The (001) face of FeMn2 (C2/c, No. 15) (9.8 Å film) was studied in MEAM (force field), where its γ_surf equals 1.55 J m-2.
RuSc2Zn4 (P4/nmm, No. 129) was studied in PBEsol+DMFT, where its largest persistent d-electron local moment in the paramagnet equals 0.037 Bohr magnetons and its maximum instantaneous local moment of a d shell equals 1.377 Bohr magnetons.
The (11-20) face of AuBa2P (R3m, No. 160) (4.6 Å film) was studied in hybrid DFT (HSE06), where its ionization potential (IP) equals 3.34 eV.
Within DFT (r2SCAN), AsGa3InP3 (Pm, No. 6) is found to have a volume of 22.1 Å3/atom.
N4Sc2Zr3 (P-3m1, No. 164) was studied in MACE-MPA-0 (machine-learned potential), where its volume equals 13.1 Å3/atom.
Within hybrid DFT (HSE06), Ni9Si2Sb (P4/mmm) (remark: doubtful: the average over energy may be far from the value at the Fermi level itself, and can even change the other way) is found to have an average DOS within approximately ±0.4 eV of the Fermi level of 0.308 states/eV per atom.
Within DFT (r2SCAN), Ge3C2 (Imm2) is found to have a volume of 13.7 Å3/atom.
Bi2CsF7 (Cmmm, No. 65) was studied in SevenNet-0 (machine-learned potential), where its volume equals 20.3 Å3/atom.